Simulation summary

Calculations on VReS4 (Pbcm) with r2SCAN+rVV10 yield a volume of 17.3 Å³ per atom.
Calculations on TaTi4N5 (I4/m, No. 87) (spin-orbit: if heavy) with derived from Eliashberg theory (on r2SCAN's linear response, with PBEsol's spin-orbit correction) yield a depairing current density without defects of 231 MA/cm².
Calculations on Bi2Pd2TiSr (R3m, No. 160) with r2SCAN meta-GGA yield a volume of 24.9 Å³ per atom.
With r2SCAN meta-GGA, we obtain for PbInCa2 (Fm-3m, No. 225) a density of 5.70 g/cm³, an energy above competing phases of 51 meV/atom, a cohesive energy of 2.95 eV/atom and a states at Fermi level of 0.53 per eV per atom.
With r2SCAN+rVV10, we obtain for the (21-31) BiSnIn surface (P63/mmc, No. 194) a surface energy of 0.49 J/m².
With r2SCAN meta-GGA, we obtain for Os2Pa (Fd-3m, No. 227) a volume of 17.9 Å³ per atom.
With HSE06 hybrid DFT, we obtain for silicon ditelluride (SiTe2) (I41/acd, No. 142) a computed least direct gap of 1.84 eV.
Calculations on the (110) Fe3V surface (Fm-3m, No. 225) with r2SCAN meta-GGA yield a surface energy of 2.52 J/m².
With r2SCAN, with a whole hole, we obtain for AlZnNOF6 (P3, No. 143) (element: N, hole: whole) a first inflection of the N K edge with a whole hole of 401.7 eV, a first peak of the N K edge with a whole hole of 402.1 eV, a cross-section at the first peak of the N K edge with a whole hole of 17.005 Mb and a tallest peak of the N K edge with a whole hole of 402.1 eV.
In the lab, CrF2 (distorted rutile, P21/c) shows an ordered moment of 3.96 μB (for Cr). Calculations on chromous fluoride (CrF2) (Pnma, No. 62) with r2SCAN+U yield a largest atomic moment of 3.13 μB, a magnetisation of 1.08 T and a lead of parallel spins over the best other order of 1 meV per magnetic atom.
With r2SCAN+rVV10, we obtain for ZnCdSb4 (P41, No. 76) (temperature: 300) a lattice thermal conductivity along c at 300 K by the Boltzmann equation in r2SCAN of 3.14 W/(m K).
With r2SCAN meta-GGA, we obtain for TaSi2N4 (P63/mmc, No. 194) a computed band gap of 0.41 eV.
With r2SCAN meta-GGA, we obtain for the (114) Mo3V2H surface (I-4m2, No. 119) a surface energy of 2.92 J/m².
With r2SCAN meta-GGA, we obtain for MgCa2N (R-3m, No. 166) a density of 2.06 g/cm³, an energy above competing phases of 61 meV/atom, a cohesive energy of 3.31 eV/atom and a states at Fermi level of 0.31 per eV per atom.
With r2SCAN meta-GGA, we obtain for CaMg5Ta2O2N6 (Pc) (remark: without LO-TO splitting) a highest zone-center phonon of 795 cm⁻¹.
With r2SCAN meta-GGA, we obtain for Nb2TaLu3O12 (C2/c, No. 15) a computed band gap of 4.10 eV.